Calculated properties

| Crystal | Space group | Case | Theory | Remark | Result |
|---|---|---|---|---|---|
| divanadium nitride | P-31m | solute Zn atoms, element-rich limits at μi = μi(pure element) or where a vacancy formation energy reaches zero, other compounds neglected | optB86b-vdW on r2SCAN geometries | the same calculation in r2SCAN missed its lab check; this route is in doubt | activation energy for V-vacancy-mediated diffusion at equilibrium under V-rich conditions, referenced to the most stable site 5.32 eV; equilibrium Ea for V-vacancy-assisted diffusion from the ground-state site, N-rich 3.67 eV |
| zinc blende AlN with Zn on 12.5% of the cation sites and Ge on 12.5% of the cation sites | - | stress-free, one quasi-random Al36Zn6Ge6N48 cell | LDA | not checked against measurements | a 4.371 Å |